Computed values

Within DFT (r2SCAN), the (110) surface of D03 GaFe3 (GaFe3-terminated, with GaFe3 beneath) is found to have a surface relaxation Δz of the outer Ga atoms (relative to the slab center, outward positive) of 0.10 Å. The (011) surface of ordered Sb2Se0.75S2.25 [No. 2] (terminated by 2 S, with Se beneath) was studied in r2SCAN+rVV10, where its surface relaxation Δz of the outer S atoms (relative to the slab center, outward positive) equals -0.10 Å. The (001) surface of IrYO5 [No. 15] (terminated by a half-occupied layer of YO, with O beneath) was studied in DFT (r2SCAN), where its surface relaxation Δz of the outer O atoms (relative to the slab center, outward positive) equals 0.24 Å and its surface relaxation Δz of the outer Y atoms (relative to the slab center, outward positive) equals -0.79 Å. The (10-10) surface of Ba5Cr5O14 [P-3m1] (ending in Ba2CrO2 over O) was studied in DFT (r2SCAN), where its surface relaxation Δz of the outer Ba atoms (relative to the slab center, outward positive) equals -0.10 Å and its surface relaxation Δz of the outer Cr atoms (relative to the slab center, outward positive) equals -0.28 Å.